First-principles data

crystal, symmetry, case, functional, remark, Vineyard attempt frequency [THz]
nickel disilicide, Fm-3m, V_Ni-V_Si divacancy, r2SCAN, "not checked against measurements; an unusually large prefactor, for which the harmonic approximation is untested", 2700